Simulation summary

Task: estimate the PET-MAD, harmonic, on a structure that the potential relaxed and DFT didn't result for rhombohedral ordered Mg0.8Hg0.2O (R-3m).
Answer: lowest zone-center optical phonon frequency (MLIP, imaginary shown as negative) 81 cm^-1, highest Γ-point phonon frequency without LO-TO splitting (machine-learning potential) 783 cm^-1, lowest phonon frequency at cell-doubling wavevectors from a machine-learning potential (negative if imaginary) -16 cm^-1 and upper limit of the phonon spectrum predicted by an ML potential 801 cm^-1

Task: estimate the r²SCAN+U result for orthorhombic iron vanadium oxide Fe3V2O8 (Cmc21).
Answer: theoretical min. direct gap 0.98 eV

Q: What does r²SCAN+U+rVV10 give for orthorhombic CuCoO(AsO4) (Pnnm)?
A: The theoretical band-gap energy is 0.63 eV.

Q: What does r²SCAN+rVV10 give for monoclinic SbI (P21/m) (nonmagnetic calculation)?
A: The density is 5.14 g/cc, the cohesive energy of the solid is 2.28 eV/atom and the density of states at the Fermi energy is 0.004 per eV per atom.

Task: estimate the DFT (r2SCAN) result for trigonal aluminum molybdenum nitride AlMo2N5 (P3m1).
Answer: formation energy from the elements -0.67 eV/atom

Q: What does r²SCAN+U give for rhombohedral sodium copper oxide NaCuO2 (R-3m)?
A: The net magnetization per magnetic atom after relaxation of the spin directions is 0.00 Bohr magnetons.

Q: What does DFT (r2SCAN) give for Nb2Cr3C4 (R-3m)?
A: The density is 6.72 g/cc, the ΔE vs. competing phases is 45 meV atom⁻¹, the cohesive energy of the solid is 6.22 eV/atom and the density of states at the Fermi energy is 0.17 per eV per atom.

Task: estimate the r²SCAN+rVV10 result for tetragonal CrTeAt (I41md).
Answer: formation energy from the elements -0.42 eV/atom